Task: estimate the DFT-PBEsol result for Cd3Ga2O6 [R3m] (uniaxially strained by -1.5% along [11-20]).
Answer: E_strain 0.342 meV atom⁻¹ and axial stress under uniaxial loading (tensile positive) -0.528 GPa

Q: What does PET-OMat-S (machine-learned potential) give for Ag6TeSe5 [P3m1] (uniaxially strained by +1.5% along [0001])?
A: The E_strain is 1.179 meV atom⁻¹ and the axial stress under uniaxial loading (tensile positive) is 0.930 GPa.